O-adsorbed Rh(111) (θ = 1.3 O/nm², initially adsorbate-free surface), surface area of 0.75 nm² per cell | rev-vdW-DF2//r2SCAN+rVV10 (remark: its electronic state is in doubt; r2SCAN+rVV10 missed its lab check on level shifts; r2SCAN+rVV10's magnetism here may be an artefact) | WF 5.59 eV | shift in work function (ΔΦ) caused by the surface modification 0.15 eV
substrate-free ZrO₂ film with a thickness of 6 cation layers, cut parallel to the (001) plane of the polar Pca21 crystal, polar c axis, 1×2 supercell, 2 OH⁻ adsorbed on the positive surface and as many H⁺ on the negative, 2 Dy substituting for Zr and 1 O vacancy, all per 53 Å² cell, dopants in the central layers | PBEsol on r2SCAN+rVV10 geometries (remark: not checked against measurements; the doped film is only metastable; includes a rearrangement of a face) | solution energy per dysprosium atom from bixbyite Dy₂O₃, releasing monoclinic ZrO₂ -0.150 eV per Dy
three-step thermal ALD of iridium on the Ir(111) surface with an Ir(hfacac)(CO)₂–O₂–H₂ pulse sequence, doses: 10 Pa for 2 s then 100 Pa for 10 s then 100 Pa for 10 s, with 5 s purges, hfac: hexafluoroacetylacetonate | a mean-field microkinetic model on rev-vdW-DF2 (worse than guessing on published processes) (remark: this model missed its lab check; the model has no sink for the precursor's carbon, so any that stays limits growth; no growth of Ir; that may be false, as this functional puts deposition too far uphill) | net Ir gain per ALD cycle at a substrate temperature of 100 °C 0.00 atoms/nm²
adjacent substitutional niobium (on the molybdenum site) and chlorine (on the sulfur site) in free-standing monolayer 2H-MoS₂ | rev-vdW-DF2 (remark: such values missed their lab check) | transition level ε(-/0) measured from the VBM 2.02 eV | transition level ε(-/0) measured down from the CBM -0.29 eV | charge-state transition energy E(0/-1) on the absolute vacuum scale -4.14 eV
Si–N bond-breaking reaction in the etching of SiCN by aqueous HF₂⁻ with NH₄⁺, modeled by the Si(CH₃)(NH₂)₂-NHSiH₃ cluster, associative reaction path, 1 M etchant as a preformed complex, 3 added explicit waters | ωB97M-V/SMD//B3LYP-D4 (remark: this method missed its lab check) | ΔE_elec of the reactant complex vs. separated reactants -65.2 kJ mol⁻¹ | electronic energy of the first saddle point (Si–F bond formation) measured from the separated reactants -57.1 kJ mol⁻¹ | electronic energy of the first intermediate (adduct) relative to the separated reactants -107.3 kJ mol⁻¹ | ΔE_elec of the H-transfer transition state TS2 vs. separated reactants -80.7 kJ mol⁻¹ | Eel(INT2, adduct) − Eel(separated reactants) -94.6 kJ mol⁻¹ | electronic energy change from the separated reactants to the third transition state, in which a new Si–F bond is formed -71.1 kJ mol⁻¹
C replacing Si at the coincidence heterointerface of the tetragonal polymorph of MoSi₂, (110) face, and the N-terminated (0001) face of WC-prototype TaN, Γ = 1/0.71 atoms/nm², 4:9 interface supercell, twisted by 0.1°, TaN lattice strained 2.8% and 2.5% | PBEsol (remark: the same calculation in r2SCAN missed its lab check; an idealized interface, with no sites tried inside the TaN; the fracture surfaces are metastable) | Rice-Wang change in work of separation per solute atom, solute on the TaN fracture surface (negative if embrittling) 1.68 eV
amorphous La2Si2O7, reaction Si-O + HF → Si-F + H-O of one molecule with one Si-O bond, at one 1.61 Å bond picked for a low transition state, with the attacked Si bonded to 4 O, and the leaving O to 1 Si and 2 La at angles of 121° and 125° to the bond | r2SCAN+rVV10 (remark: a learned potential made the glass; other bonds change too; rough, as the saddle's unstable mode wasn't resolved; the attacked bond doesn't fully break) | ZPE correction to the barrier measured from the separated reactants (free gas and empty glass) 0.03 eV
(2×2)-O/Ru(0001) (0.25 ML, hcp hollow), F atom (in F5W; bonded to W, and to Ru of the surface; one of 2 alike) of the adsorbed product of the step WF6 → WF5* + F*, coverage = 0.99/nm2 | r2SCAN+rVV10 (remark: the product may have lower forms) | F–W bond length 1.98 Å | d(F–Ru_surf) 2.20 Å | height above the topmost non-hydrogen atom of the adsorbate-free surface 1.0 Å
non-crystalline In–Ga–Zn oxide with [In]:[Ga]:[Zn] = 2:3:1, H atom (neighbours Ga at 1.62 Å (which has 3 O), In at 2.08 Å (5 O); nearest O at 2.61 and 2.65 Å) at an O vacancy with one H 3.4 Å away (charge -1; as H on metal; the missing O was bonded to 2 In, 1 Ga and 1 Zn; the metals nearest to the vacant site are In at 1.5 Å, In at 1.8 Å, In at 2.6 Å, In at 2.8 Å and Ga at 3.4 Å) | r2SCAN (remark: such values missed their lab check, which had only other elements; a learned potential made the glass; metals trap two of the electrons, and in HSE06 such forms are almost never as stable as charge +1) | ²H C_Q 0.078 MHz | η (EFG) 0.10
Be atom occupying an Ru site in amorphous Ru₃₇Ta₃₇N₂₆, averaged over the different sites | r2SCAN (remark: a learned potential made the glass) | Be magnetic moment 0 μ_B | distance between Be and the closest atom 2.03 Å
intermediate in the insertion MoO₂Br₂(g) + SiHCl(g) → MoO₂(SiHBrCl)Br(g), 2S+1 = 1, both reactant-side and product-side bonds present | PBE0-D3(BJ)//ωB97X-D3(BJ) (remark: not checked against measurements) | ΔH(298 K) relative to separated reactants -160.4 kJ mol⁻¹
a-GaZnO (Ga:Zn = 2:1), Zn atom (bonded to 4 O at 1.93 to 2.10 Å), sample 7, generated by quenching, no defect introduced | r2SCAN with semicore states (remark: such values missed their lab check; a learned potential made the glass) | ⁶⁷Zn quadrupolar coupling constant C_Q -19.7 MHz
clean InP(110), Si atom (in Cl3Si; bonded to 3 Cl, and to In of the surface) of the adsorbed product of the step Si2Cl6 → SiCl3* + SiCl3* (SiCl3 = trichlorosilyl), coverage = 0.68/nm2 | PBEsol ΔSCF on r2SCAN+rVV10 geometries (remark: its lab check passed, but had no case like this; the product may have lower forms) | Si 2p3/2 BE (vs. E_vac of the adsorbate-free surface, one-point calibration to experiment) 106.83 eV
Si(100)-(2×1), with one H on each dimer atom, reaction Si-H* + ZrI4 → Si-ZrI3* + HI (ligand exchange on a hydrogen-ended surface), 1.18 nm² cell | transition-state theory on HSE06-D3(BJ)//r2SCAN+rVV10 with a ωB97M-V cluster correction (remark: not checked against measurements) | lg(k/s⁻¹) for passage over the barrier from the adsorbed state at 300 °C -3.5 | lg(k/s⁻¹) for passage over the barrier from the adsorbed state at 400 °C -1.2
a free-standing (011) film of 8 cation layers cut from polar orthorhombic (Pca21) HfO2, polar axis c, 1×2 cell, with 3 × (OH⁻ added on the positive face and H⁺ added on the negative face) per 74 Å² cell | PBEsol on r2SCAN+rVV10 geometries (remark: not checked against measurements; includes the effect of the field from its faces' net charge; the bare film is only metastable; it may have no barrier to the lower form; only metastable) | ΔE per surface charge pair added by H₂O uptake, vs. the bare slab (negative if favorable) -2.353 eV
6-coordinate surface site on α-AlF₃(011̄2), reaction Al(dmae)* + 2 F* → Al vacancy + AlF2(dmae)(g) (dmae = 2-dimethylaminoethoxide) at a top Al atom (originally bonded to 6 F), surface area of 1.92 nm² per cell | HSE06-D3(BJ)//r2SCAN+rVV10 (remark: not checked against measurements) | desorption energy of the volatile etch product 5.24 eV
CCHCHCHCHCH ring adsorbed on Al/Ru-terminated RuAl(110) | r2SCAN+rVV10//rev-vdW-DF2 (remark: the same calculation in rev-vdW-DF2 missed its lab check; the slab's lower magnetic state isn't used) | formation energy with CH₄(g) and H₂(g) as reference states 6.21 eV
MoSi2 [I4/mmm], dissolved In, rich limits set by the pure elements or spontaneous vacancies, ignoring other compounds | r2SCAN (remark: not checked against measurements; may not be converged with the cell's size; a lower, disordered structure isn't counted; this route is in doubt) | activation energy for interstitial diffusion at equilibrium under Mo-rich conditions, referenced to the most stable site 7.78 eV | activation energy for interstitial diffusion at equilibrium under Si-rich conditions, referenced to the most stable site 7.07 eV
non-crystalline In–Ga–Zn oxide with [In]:[Ga]:[Zn] = 1:4:1, O atom (bonded to 3 Ga; 2.57 Å from the defect) at an O vacancy holding two H (charge +2; as one H on metal and a hydroxyl; the missing O was bonded to 1 In, 1 Ga and 1 Zn; nearest metals Ga at 2.1 Å, Zn at 2.2 Å, In at 2.7 Å, Ga at 2.8 Å and Zn at 3.1 Å) | r2SCAN (remark: not checked against measurements; a learned potential made the glass; without the cell's charged background, about 0.2 eV higher per unit of positive charge; with the core hole its sign may differ) | O 1s BE shift (initial state only) vs. mean O BE of the defect-free film 0.23 eV | initial-state O 1s core-level binding energy shift relative to the same atom in the defect-free structure 0.27 eV
a-Al₂O₃ (7.2 OH/nm²), Cl atom (bonded to Ta) of intact adsorbed TaCl5, coverage = 0.90/nm2 | HSE06 ΔSCF on r2SCAN+rVV10 geometries (remark: not checked against measurements; one small patch, and a learned potential made the glass; the surface is metastable, as it has a lower form; a bond of the surface opens) | Cl 2p3/2 CLS relative to gas-phase TaCl₅ (Cl bonded to Ta, averaged over 5 atoms) -3.25 eV
α-cristobalite SiO₂(101) surface with 4.9 single silanol groups per nm², O atom (in C6H15O6Si; bonded to C and O) of the adsorbed product of the step O-Si(OEt)3* + O3 → O-Si(OEt)2(OCHMe-OOOH)* (earlier: Si(OEt)4 binds at O-H and loses OEt as EtOH), coverage = 0.61/nm2 | HSE06 ΔSCF on r2SCAN+rVV10 geometries (remark: not checked against measurements; the product may have lower forms) | O 1s core-level shift with respect to O bound to another O in gaseous O₃ -2.10 eV
regular Si-Si bond with added H and F near the interface of SiO2 on Si0.75Ge0.25(001) strained to Si, 1.6 Å from interface 1 on the Si₀.₇₅Ge₀.₂₅ side | r2SCAN (remark: one site in one model; its depth differs with its charge; this method missed its lab check) | equilibrium Si-H bond length, charge state 0 1.492 Å | harmonic wavenumber of the Si-H stretching vibration for charge state 0 2140 cm⁻¹ | anharmonic Si–H stretch-mode frequency at charge state 0 2060 cm⁻¹ | harmonic ω(Si-D) at charge state 0 1540 cm⁻¹ | anharmonic Si-D stretching frequency, charge state 0 1498 cm⁻¹
gas-phase protolysis Mo(CH2CHCH2)Cp(CO)2 + (CH3)3CNH2 → Mo((CH3)3CNH)Cp(CO)2 + CH3CHCH2 | ωB97X-D3(BJ) | distance between the newly bonded Mo and N atoms in the first product 1.93 Å | Mo–N Mayer bond order in the first product (new bond) 1.02 | q_Mo (Hirshfeld, product 1) 0.40 e | newly formed H–C bond distance in product 2 1.10 Å | Mayer bond index for the H-C bond formed in the second product 0.96
B3 aluminium arsenide, V_As defect, total magnetization (μB): 1 for q = 0, 0 for q = -1 | HISS + one-dimensional multiphonon theory with HSE06 coupling (remark: one charge is never the lowest (negative U); from an extrapolated curve; other routes probably dominate; such values missed their lab check badly, and real capture can be far faster) | direct non-radiative multiphonon capture cross-section for holes at room temperature, defect initially in charge state -1 5.1e-22 cm²
4H-SiC [P63mc], F on C's site next to a vacancy of C, on the quasi-cubic site of C and the quasi-cubic site of C, net spin 0 μB at charge +1 and 1 μB at charge 0, in a metastable form at charge +1 | r2SCAN (remark: one vibration describes it poorly; such barriers missed their lab check, and real ones can be far lower) | ΔEb for hole capture, q = 0 (classical, from potential energy curves along the configuration coordinate) 1.58 eV | Marcus barrier for valence-band hole capture by the 0 charge state 0.47 eV
low-density non-crystalline InGaZnO₄ (mass density 5.24 g/cm³), O atom (neighbours Ga at 1.92 Å (which has 4 O), In at 2.16 Å (4 O), In at 2.37 Å (6 O), Zn at 2.37 Å (4 O); 2.19 Å from the defect) at an O vacancy (charge +2; the missing O was bonded to 1 In and 2 Ga; nearest metals Ga at 1.9 Å, Ga at 2.0 Å, In at 2.6 Å, In at 3.0 Å and Zn at 3.5 Å), broadening of 1 eV, energy axis shifted so the ZnO peak matches experiment | r2SCAN with half a core hole (remark: not checked against measurements; a learned potential made the glass) | O K-edge absorption cross section at the 1st of 3 peaks 1.29 Mb | σ_peak (O K-edge, 2nd of 3 peaks) 0.83 Mb | O K-edge NEXAFS cross section at the 3rd of 3 maxima 0.63 Mb
interstitial H near the interface of GeO2 on Ge(001), 7.7 Å into the Ge from interface 2, bonded to 2 Ge at charge +1, bonded to 1 Ge at charge -1 | TASK (remark: one site in one model; its depth differs with its charge; the same calculation in HSE06 missed its lab check) | defect effective U parameter centered on charge state 0 -0.09 eV
HfZrO₄ (hafnium zirconate) [No. 7], La_Zr–F_O, polar orthorhombic phase, Hf and Zr in alternate (001) planes, charge -1, spin 1/2, on the O site with 1 Hf and 2 Zr at a mean 2.11 Å, about C1 symmetry, nucleus: Zr with 7 O at 2.07 to 2.22 Å, 3.3 Å from the atom with the most spin | PBEsol on HSE06 geometries (remark: this charge is never the stable one) | site spin magnetisation (Voronoi-cell integration) 0.128 electrons
cubic diamond (carbon), Mg_C–As_C, charge 0, spin 1/2, about C3v symmetry, nucleus: C with 4 C at 1.52 to 1.55 Å, 2.79 Å from the atom with the most spin, mean of 3 alike | PBEsol on HSE06 geometries | isotropic ¹³C hyperfine coupling constant 7.65 MHz | anisotropic ¹³C HFC A_aniso (A∥ = A_iso + 2A_aniso) 1.72 MHz | site spin magnetisation (Voronoi-cell integration) 0.013 electrons
alpha-germanium(II) selenide [No. 62], Sb_Se defect, μi = μi(pure element) for every species | HSE06 (remark: not checked against measurements) | ΔEf(q = +1) with the Fermi energy at the VBM 1.71 eV
monoclinic zirconium(IV) oxide, Wᵢ defect | HSE06 | d_min(W–O), q = -2 2.08 Å
Si₃N₄(0001) (β phase, NH₂: 6.0 nm⁻², NH: 6.0 nm⁻²), N atom (in a molecule with no bond to the surface; bonded to 2 C and Zr; accepting an H bond from N; one of 4 alike) of intact adsorbed Zr(NEtMe)4, coverage = 0.67/nm2 | HSE06 ΔSCF on r2SCAN+rVV10 geometries (remark: its lab check passed, but had no case like this) | N 1s BE (vs. E_vac of the adsorbate-free surface, one-point calibration to experiment) 402.04 eV | N 1s core-level shift with respect to the substrate line 1.61 eV